Calculated properties

## (102) CdCu$_{4}$S$_{8}$Sn$_{2}$Zn surface in No. 111, S termination above Cu$_{2}$ZnSnS$_{2}$, from the bulk band edges
r²SCAN results
electron affinity (EA): 5.18 eV

## Mg2CdSeS2 in Cmc21, (110) surface, ending in MgS over CdSe
r2SCAN+rVV10 results
surface relaxation Δz of the outer S atoms (relative to the slab center, outward positive): 0.08 Å
surface relaxation Δz of the outer Mg atoms (relative to the slab center, outward positive): -0.41 Å

## zinc-blende CdSe in F-43m, Y on Cd's site
HSE06 results
(+1/0) level relative to the valence band maximum: 1.51 eV
donor ionization energy (+1/0): 0.01 eV

## Hf$_{0.481}$Zr$_{0.519}$Se$_{2}$ in No. 164, random solid solution
HSE06 results
calculated E$_{g}$^SOC: 0.88 eV
smallest direct gap among the calculated k-points: 1.97 eV
calculated bowing parameter b of the energy gap: 0.08 eV